model 2 of the SiO2/Si(001) interface, Si dangling bond (backed by three Si, a model of the Pb1 centre) with added H near the interface, 1.1 Å into the Si from interface 2
functional: DFT-HSE06
remark: one site in one model; a lower structure may be missing; this method missed its lab check
binding energy referenced to interstitial hydrogen 7.0 Å inside the silicon (positive when bound, Fermi level at the silicon valence band edge): 1.82 eV
energy required to move the bound H to an interstitial site 7.0 Å into the Si when the Fermi level lies at mid-gap of Si: 2.44 eV
binding energy relative to interstitial H at a depth of 7.0 Å in the Si (positive if bound) with the Fermi level at the Si conduction band minimum: 2.27 eV

InAl7N8 (space group Cm), interstitial Mn, an ordered alloy
functional: DFT-r2SCAN
remark: a lower state may be missing
unpaired-spin count for q = +4: 3
unpaired-spin count for q = +2: 5
unpaired-spin count for q = 0: 3
μ_Mn in the PAW sphere at defect charge state q = +4: 2.69 Bohr magnetons
μ_Mn in the PAW sphere at defect charge state q = +2: 4.18 Bohr magnetons
μ_Mn in the PAW sphere at defect charge state q = 0: 2.82 Bohr magnetons

free-standing (100) slab of polar orthorhombic (Pca21) HfO2 with 6 cation layers, polar axis c, 1×2 cell, bare, doped with 1 Ca for Hf and 1 O vacancy per 51 Å² cell, dopants in the middle layers
functional: r2SCAN+rVV10
remark: not checked against measurements; the doped film is only metastable
mean doping-induced bond-vector change in cation layer 1 from the surface, averaged over both faces: 0.24 Å
mean doping-induced bond-vector change in cation layer 2 from the surface, averaged over both faces: 0.28 Å
mean doping-induced bond-vector change in cation layer 3 from the surface, averaged over both faces: 0.28 Å

N DB (two Si backbonds) + F near the Si3N4/Si(001) interface, 4.4 Å into the amorphous Si3N4 from interface 1
functional: DFT-r2SCAN
remark: one site in one model; the site was built around H, so may be tight; a lower structure may be missing; not checked against measurements
E_b (>0 bound) vs. interstitial F at 4.5 Å in a-Si3N4, E_F = E_VBM(Si): -1.01 eV
F binding energy, E_F at the center of the Si band gap, reference interstitial F 4.5 Å into amorphous Si3N4, positive when bound: -1.77 eV
binding energy of F referenced to interstitial F (4.5 Å into the amorphous Si3N4), Fermi energy at the CBM of Si, positive = bound: -2.53 eV

SiF(CH3)3* → SiF(CH3)2* + CH3* on Pt(111)
functional: RPBE//rev-vdW-DF2
remark: the reactant is unbound in this method, so this means little
intrinsic activation energy of the surface step, from the adsorbed reactant: 1.44 eV

polar Pca2₁ ZrO2 containing Eu on 12.5% of cation sites together with compensating O-site vacancies on 3.12% of O sites, stress-free, one quasi-random Zr28Eu4O62 cell
functional: DFT-r2SCAN
remark: not checked against measurements; a more distorted form of the stress-free polar phase is lower
a-axis lattice constant: 5.313 Å
unit-cell parameter b: 5.125 Å
lattice constant c: 5.184 Å

monoclinic HfO2, C_O-Y_Hf pair, in its lowest form at each charge
functional: DFT-HSE06
remark: the supercell may bias an open shell's anisotropy; not checked against measurements
dE_f/dε for biaxial strain in the (001) plane, tension positive, q = 0: -251 meV/%
strain derivative of the defect formation energy under uniaxial tension along [100], charge state 0: -114 meV/%

gaseous Ta(CH2SiMe3)Cl4⁻, doublet, anion of: tetrachloro(trimethylsilylmethyl)tantalum
functional: ωB97X-D3(BJ)
maximum Cl-Ta-Cl angle: 179 °